Computed values

formula	space group	case	theory	remark	result
O interstitial in amorphous In-Ga-Zn-O (In:Ga:Zn = 3:1:1)	-	site hosting a peroxo group at defect charge 0, one O having Zn and In neighbors at 1.99 and 2.18 Å respectively, its partner three In at 2.15, 2.24 and 2.64 Å	hybrid DFT (HSE06)	a learned potential made the glass; not checked against measurements, and a related check on crystals missed; a single hole may be bound too weakly; one site in one model; includes a lasting rearrangement of the glass	effective U of the defect -1.08 eV
Ru(0001)/w-AlN(0001)/Ru(0001) junction in short circuit	-	16 cation planes thick, hcp Ru strained to fit the film, abrupt single-domain model, planes counted from the interface that the polarization points away from	r²SCAN+rVV10	not checked against measurements	out-of-plane polar cation–anion displacement δz in cation plane 13 0.59 Å; out-of-plane polar cation–anion displacement δz in cation plane 14 0.59 Å; out-of-plane polar cation–anion displacement δz in cation plane 15 0.59 Å; out-of-plane polar cation–anion displacement δz in cation plane 16 0.63 Å
ZrCl4 adsorbed on Si(111)-(1×1)-F with monolayer F termination of the top Si atoms	-	coverage 0.87 per nm², reacted: split into ZrFCl3 (with F from the surface, on F) and Cl (on Si), 1 Zr-Cl bond opened	HSE06-D3//r²SCAN+rVV10	not checked against measurements; an idealized termination; other products may be lower	E_ads for reactive adsorption from the gas phase (negative if exothermic) -0.58 eV
C diffusion along the Σ9 (114)[1-10] symmetric tilt grain boundary in bcc Mo	-	-	DFT-PBEsol	the same calculation in r2SCAN missed its lab check	Q = E_f + Em along [1-10] (E_f = 0 if no defect must form) 1.77 eV; Q = E_f + Em along [22-1] (E_f = 0 if no defect must form) 3.57 eV; activation energy difference relative to bulk diffusion, along the easiest direction 0.44 eV; ΔQ + E_seg for the direction of lowest activation energy, with ΔQ = Qgb − Q_bulk -2.33 eV
polar orthorhombic (Pca21) HfO2 with La on 6.25% of the cation sites and compensating vacancies on 1.56% of the O sites, with the dopants filling adjacent cation planes in turn, normal to the polar phase's b axis	-	stress-free Hf30La2O63 supercell, uniform polarization switching with interchange of the polar and nonpolar layers	DFT (r2SCAN)	not checked against measurements; another path to the same state is lower	ferroelectric switching barrier 69.4 meV per formula unit
wurtzite-phase Al0.67Sc0.33N(0001) layer between two molybdenum (110) contacts held at the same potential	-	8 cation planes thick, ordered alloy with zigzag chains of the rarer cation, bcc Mo strained to fit the film, abrupt single-domain model, with 1/3 N removed and 1/3 O added for each outermost cation at its top interface, polarized away from the top interface	RPBE on r²SCAN+rVV10 geometries	not checked against measurements; includes any change in the interface's reconstruction	energy change from the stoichiometric interface, relative to N2 and O2 at 0 K, uncorrected -2.64 eV per N replaced
Ga2O3 (amorphous)	-	O atom (bonded to 3 Ga; 3.17 Å from the defect) at an O vacancy holding one H (charge -1; as H on metal; the missing O was bonded to 3 Ga; nearest metals Ga at 1.5 Å, Ga at 1.8 Å, Ga at 2.2 Å, Ga at 3.3 Å and Ga at 3.4 Å)	DFT (r2SCAN)	not checked against measurements; a learned potential made the glass; metals trap two of the electrons; without the cell's charged background, about 0.2 eV higher per unit of positive charge; with the core hole its sign may differ	O 1s XPS binding energy shift (initial-state approximation) referenced to the mean of all O sites in the defect-free film 0.28 eV; defect-induced initial-state shift in the O 1s binding energy of the same atom 0.03 eV
pristine Al(100) after an uptake of 12.6 F atoms nm⁻²	-	recoil ejection of AlF from the surface, kick along the outward normal to the group AlF as a whole with ligands that it shared with its neighbours, which has 5 Al-F, 2 Al-Al and 1 F-Al bonds to the surface and whose Al lies 1.16 Å below the highest atom, 1.27 nm² cell at 0 K	r²SCAN molecular dynamics	not checked against measurements	estimated outward translational kinetic energy of emitted AlF far from the surface, given a recoil of 13.35 eV 0.18 eV; estimated outward translational kinetic energy of emitted AlF far from the surface, given a recoil of 13.88 eV 1.84 eV
zincblende Si0.5Ge0.5	-	vacancy–tin defect pair (V_Si–Sn_Ge), an ordered alloy, charge +1, spin 1/2, about Cs symmetry, nucleus: Sn with 3 Si at 2.68 to 2.71 Å, part of the defect, 3.21 Å from the atom with the most spin	hybrid DFT (HSE06)	sensitive to the k-mesh	spin density integrated over the atom's Voronoi cell -0.009 electrons; s-orbital spin population in the atom's PAW sphere -0.005 electrons; p contribution to the site's PAW-sphere spin magnetisation -0.023 electrons; d-orbital spin population in the atom's PAW sphere 0.015 electrons
reaction Cu(dmap)2* → Cu(dmap)* + dmap* on Al-terminated θ-CuAl2(001) precovered with 16.4 H per nm²	-	1.83 nm² cell, dmap: 1-dimethylamino-2-propoxide	r²SCAN+rVV10//rev-vdW-DF2	the same calculation in rev-vdW-DF2 missed its lab check on clean surfaces' barriers; the surface itself rearranges; a bond is so stretched that an adsorbate may be little more than its pieces; the layer rearranges into a higher form than its reference, and a lower one may exist; an adsorbed state may be short-lived; it may split as it lands; may include a further rebuilding of the surface	activation energy (Ea) relative to the adsorbed reactant state 0.55 eV
a-Al2O3 (7.2 OH/nm²)	-	C atom (bonded to 3 H and Hf) of intact adsorbed Hf(MeCp)2Me(OMe), coverage 0.45 × 10¹⁴ cm⁻²	r²SCAN+rVV10	one small patch, and a learned potential made the glass; the surface is metastable, as it has a lower form; a bond of the surface opens	shortest C–H bond length 1.09 Å; longest C–H bond length 1.10 Å; C–Hf bond length 2.30 Å; vertical offset Δz from the highest non-H atom of the pre-adsorption surface 3.4 Å
gas-phase conversion of AlF3 to Al(SiCl3)F2 via silylation by Si2Cl6 with release of SiCl3F	-	-	ωB97M-V//ωB97X-D3(BJ)	not checked against measurements	ΔH of reaction at 298 K 26.1 kJ/mol; Gibbs free energy change for the reaction at 100 °C and 1 bar 17.0 kJ/mol; Gibbs free energy change for the reaction at 200 °C and 1 bar 14.3 kJ/mol; Gibbs free energy change for the reaction at 300 °C and 1 bar 11.6 kJ/mol; Gibbs free energy change for the reaction at 400 °C and 1 bar 8.9 kJ/mol
wurtzite GaN	P6_3mc	tin–manganese defect pair (Sn_Ga–Mn_Ga), charge +1, spin 2, about C1 symmetry, nucleus: Ga with 4 N at 1.94 to 1.96 Å, 3.16 Å from the atom with the most spin	DD-PBE0 on HSE06 geometries	-	⁶⁹Ga quadrupolar coupling constant CQ 6.01 MHz; spin density integrated over the atom's Voronoi cell 0.010 electrons
rutile SnO2	-	antimony–indium defect pair (Sb_Sn–In_Sn), charge state +1, total spin 1/2, point group approx. Cs	hybrid DFT (HSE06)	-	integrated spin density summed over all In sites 0.00 electrons; integrated spin density summed over all O sites 1.02 electrons; integrated spin density summed over all Sb sites 0.00 electrons; integrated spin density summed over all Sn sites -0.02 electrons
the reaction Ru(C2H5)Cp(CO)2* → Ru(cyclo[CCHCHCHCH])(C2H5)(CO)2* + H* on Ru(0001) precovered with 10.1 O per nm²	-	1.59 nm² cell	RPBE//rev-vdW-DF2	the reactant is unbound in this method, so this means little	activation energy (Ea) relative to the adsorbed reactant state 0.24 eV
adsorbate-free MgO(100)	-	ordered monolayer of the sulfonic acid C6H6O3S (R-SO3H → RSO3* + H*, R = phenyl, H* on a surface anion)	r²SCAN+rVV10 on rev-vdW-DF2 geometries	this kind of calculation missed its lab check	grafting density giving the lowest per-molecule energy (of 3.25, 3.79 and 4.55) 3.79 molecules/nm²
gaseous Cr(acac)3	-	name: tris(acetylacetonato)chromium	r²SCAN-D4//ωB97X-D3(BJ)	not checked against measurements; a ground state's spin is unsure; this method's vertical and adiabatic electronic energies are in an impossible order, so at least one is poor	adiabatic ionization energy (AIE) 7.10 eV; EA_adiab -0.01 eV
MoSi2(112) surface reaction Si2Cl6* → SiCl2SiCl3* + Cl* (tetragonal structure, Si-terminated slab, 6.5 at./nm² of preadsorbed Cl)	-	cell cross-section 1.24 nm^2	r²SCAN+rVV10//rev-vdW-DF2	the same calculation in rev-vdW-DF2 missed its lab check on clean surfaces' barriers; the surface itself rearranges; the saddle has no imaginary mode on a rigid slab; the layer rearranges into a higher form than its reference, and a lower one may exist; may include a further rebuilding of the surface; the barrier may be too low, as DFT didn't follow the whole path	activation energy (Ea) relative to the adsorbed reactant state 1.74 eV
amorphous In-Ga mixed oxide with a molar In-to-Ga ratio of 2:1	-	O atom (bonded to 3 In and 1 Ga; 2.79 Å from the defect) at an O vacancy holding one H (charge -1; as H on metal; the missing O was bonded to 2 In and 2 Ga; nearest metals In at 1.9 Å, Ga at 2.1 Å, In at 2.2 Å, Ga at 2.3 Å and Ga at 3.4 Å)	DFT (r2SCAN)	not checked against measurements; a learned potential made the glass; it may ionize in a larger cell; metals trap two of the electrons, and in HSE06 such forms are almost never as stable as charge +1; includes a lasting rearrangement of the glass; without the cell's charged background, about 0.2 eV higher per unit of positive charge; with the core hole its sign may differ	O 1s XPS binding energy shift (initial-state approximation) referenced to the mean of all O sites in the defect-free film 0.47 eV; defect-induced initial-state shift in the O 1s binding energy of the same atom -0.04 eV
β-Si3N4	-	titanium–silicon defect pair (Ti_Si–Si_N), charge +2, Cs symmetry, local vibrational mode: the highest of 2, mainly a stretch of N-Si	DFT (r2SCAN)	the ground state's spin is unsure; may lie within the host's longitudinal optical band	ω_harm 1138 cm-1; wavenumber ν̃ in the harmonic approximation (Si-30 replacing Si-28 on the defect's Si site) 1134 cm-1
polar orthorhombic (Pca21) ZrO2 with Ce on 6.25% of the cation sites	-	(001) film at +2% biaxial strain, one quasi-random Zr30Ce2O64 cell, uniform polarization reversal with the polar and spacer layers swapping roles	r²SCAN+rVV10	-	mean displacement of the anion sublattice relative to the cation sublattice 0.506 Å; path-averaged effective charge of an anion -1.87 e
InGaZnO4	P2/m	zinc–magnesium defect pair (Zn_Ga–Mg_Zn), cation-ordered cell, M = 1 μB at charge 0, M = 0 μB at charge -1	HISS	-	ΔQ (0/-1) 2.90 amu^½ Å; maximum ionic displacement between the 0 and -1 charge states 0.16 Å
ZrSSe/ZrSe2 van der Waals bilayer midway between AbC AcB and AbC BaC stacking, upper ZrSSe layer with Se facing ZrSe2, S facing vacuum and Zr in between	-	bottom-up stacking notation, uppercase anions, strained into a commensurate 1×1 cell	r²SCAN+rVV10	not checked against measurements	energy difference relative to the AbC AcB stacking configuration 13.92 meV per unit cell; distance from the top atomic plane of the lower layer to the bottom atomic plane of the upper layer 3.253 Å; potential step (top vacuum minus bottom vacuum) 82.6 mV
oxygen-doped 2H-MoS2 (P63/mmc) at a doping level of 3.7×10²⁰ atoms/cm³ (1% S-site substitution)	-	bulk layered structure, periodically repeated neutral impurities, r2SCAN+rVV10 lattice of the pure host, spin-orbit coupling not included	r²SCAN on r²SCAN+rVV10 geometries	not checked against measurements	impurity potential seen by electrons 0.01 eV from EC at a crystal momentum transfer of 0.79 Å⁻¹ (rms matrix element × V_cell) 6 eV Å³
reactant complex of the gas-phase abstraction Al(CH3CH(CH3)O)(CH3)2 + O → Al(CH3CH(CH2)O)(CH3)2 + OH	-	S = 1	PBE0-D3(BJ)//ωB97X-D3(BJ)	not checked against measurements	298 K enthalpy referenced to the isolated reactants -152.7 kJ/mol
an α-In2Se3-type monolayer of GaInSSe2 (Se-Ga-S-In-Se from the bottom)	-	the polar form is the one with its fourfold metal below, uniform polarization reversal at fixed lattice, at the transition state	r²SCAN+rVV10	not checked against measurements	length of the shortest Ga–Se bond at the 6-coordinated Ga site 2.52 Å; longest Ga-Se distance for 6-coordinate Ga 2.55 Å; length of the shortest Ga–S bond at the 6-coordinated Ga site 2.58 Å; longest Ga-S distance for 6-coordinate Ga 2.79 Å; In–S interatomic distance around In with 4 nearest neighbours 2.39 Å; length of the shortest In–Se bond at the 4-coordinated In site 2.59 Å
Pt(MeCp)Me3 adsorbed on bare θ-TaN(0001), ending in Ta	-	coverage 1.12 per nm², intact	r²SCAN+rVV10	partly dissociated, with a bond stretched by over 18%; the surface is metastable, as it has a lower form; at best metastable, as a reacted form is lower in r2SCAN+rVV10	adsorbate charge state from Bader charge analysis (net charge, electron gain negative) -2.90 e; ΔΦ -1.88 eV
cubic ZrN	-	diffusion of zirconium-site nickel via zirconium vacancies, path: the lowest for long-range travel	RPBE	a rival form or path lies close; not checked against measurements	lowest principal value of the elastic dipole difference, saddle point minus orientation-averaged ground state (positive = expansive) 2.4 eV; intermediate principal value of the saddle-point elastic dipole tensor relative to the orientation-averaged ground state (positive = expansive) 5.7 eV; ΔP_max, largest principal elastic dipole of the transition state after subtracting the orientation-averaged ground-state dipole (positive for dilatation of the crystal) 16.6 eV
amorphous phase of GeSe2	-	reaction Ge-Se + HBr → Ge-Br + H-Se of one molecule with one Ge-Se bond, at one 2.51 Å bond picked as typical, with the attacked Ge bonded to 3 Se and 1 Ge, and the leaving Se to 3 Ge at angles of 105° and 111° to the bond	rev-vdW-DF2 on r²SCAN+rVV10 geometries	the same calculation in r2SCAN+rVV10 missed its lab check on reaction energies; a learned potential made the glass	product-state energy with the free molecule plus empty glass as the zero of energy (negative = more stable) -0.07 eV
amorphous HfO2 with a surface OH density of 6.7 nm⁻²	-	band of the antisymmetric C-H stretch of CH3 bonded to Si (6 modes per cell) at the reacting site after the step O-H* + SiMe3(NMe2) → O-SiMe3* + HNMe2, supercell cross-section 1.2 nm²	DFT-PBEsol	such values missed their lab check in r2SCAN+rVV10; one small patch, and a learned potential made the glass; the product may have lower forms	harmonic vibrational frequency (intensity-weighted average) 3024 cm-1
a free-standing (101) film of 6 cation layers cut from tetragonal (P42/nmc) ZrO2	-	indexed on a 3.6 × 3.6 × 5.2 Å cell, bare, doped with 2 Dy for Zr and 1 O vacancy per 45 Å² cell, dopants in the middle layers	r²SCAN+rVV10	not checked against measurements; the doped film is only metastable	average change in bond vectors upon doping, cation layer 1 counted inward from the surface, mean over both sides 0.14 Å; average change in bond vectors upon doping, cation layer 2 counted inward from the surface, mean over both sides 0.14 Å; average change in bond vectors upon doping, cation layer 3 counted inward from the surface, mean over both sides 0.36 Å
reaction Ir(CH3C(O)CHC(CH2)O)(acac)2* → Ir(acac)2* + CH3C(O)CHC(CH2)O* on Ir(100)	-	acac: acetylacetonate	RPBE//rev-vdW-DF2	this method puts whole depositions too far uphill	ΔE_rxn (species adsorbed separately) -1.28 eV